Within r²SCAN+rVV10, a freestanding ZrO₂ membrane with (001) faces and 6 cation layers, derived from the antipolar orthorhombic Pbca polymorph (indexed on a 10.1 × 5.3 × 5.1 Å cell, at -3% biaxial strain, bare) (remark: not checked against measurements) is found to have an effective co-ordination number of cation layer 1, counting inwards from each face and averaging the two of 5.1, an effective co-ordination number of cation layer 2, counting inwards from each face and averaging the two of 6.7 and an effective co-ordination number of cation layer 3, counting inwards from each face and averaging the two of 6.8. a free-standing (110) slab of nonpolar orthorhombic (Pbcn) HfO₂ with 3 cation layers (indexed on a 4.9 × 5.7 × 5.2 Å cell, bare) was studied in r²SCAN+rVV10 (remark: not checked against measurements), where its effective co-ordination number of cation layer 1, counting inwards from each face and averaging the two equals 5.3 and its effective co-ordination number of cation layer 2, counting inwards from each face and averaging the two equals 5.9.